Simulation summary

HSEsol gives CaNi3B [P4mm] a DOS near E_F (about ±0.2 eV) of 0.397 states/eV per atom. r2SCAN+rVV10 predicts that Ti6C [P-31m] has a DOS near E_F (about ±0.2 eV) of 0.730 states/eV per atom. r2SCAN+SOC predicts that Ca4La4IrRu [#139] (-0.5% biaxial strain in the (001) plane) has a DOS near E_F (about ±0.2 eV) of 0.828 states/eV per atom. r2SCAN+D3(BJ)-ATM predicts that VAgSi2 [#123] has a mean atomic volume of 14.5 Å3/atom. BEEF-vdW predicts that TlAlF4 [#123] has a softest optical mode frequency at q = 0 (negative if unstable) of 21.94 1/cm. HSE06+D3 predicts that GeCl2 [#62] has a mean atomic volume of 31.5 Å3/atom. HSE06 gives Ba2PdAuP2 [P-6m2] (at 6 GPa) a softest optical mode frequency at q = 0 (negative if unstable) of 71.11 1/cm. PET-OMat-S+D3(BJ) (machine-learned potential) predicts that ordered W0.75Mo0.25S0.5Se1.5 [#156] (+0.75% biaxial strain in the (0001) plane) has a mean atomic volume of 19.5 Å3/atom.